First-principles data

When cubic BiFeSrBaO6 in F-43m (at 4 GPa) is calculated with SevenNet-0 (machine-learned potential) (remark: not the ground state), the average volume per atom is 13.9 Å3/atom.